With DFT-PBEsol, we obtain for GeSi2O6 (C222) (remark: doubtful) a mh* (harmonic average over directions) of 3.040 m₀.